rubidium hexafluorohafnate (Rb2HfF6) in P-3m1 / HSE06 / formation energy -3.56 eV per atom